Calculations on an O atom (bonded to 2 Ga and 1 Zn; 3.10 Å from the defect) at interstitial H (charge -1; as a hydroxyl; nearest metals Ga at 2.4 Å, Zn at 2.7 Å, In at 2.7 Å, Ga at 2.9 Å and Ga at 3.0 Å) in amorphous InGaZnO4 with LAK on r²SCAN geometries (remark: such values missed their lab check; a learned potential made the glass; metals trap two of the electrons, and in HSE06 such forms are almost never as stable as charge +1; includes a lasting rearrangement of the glass) yield an electric quadrupole coupling constant C_Q of the O-17 nucleus of 5.54 MHz.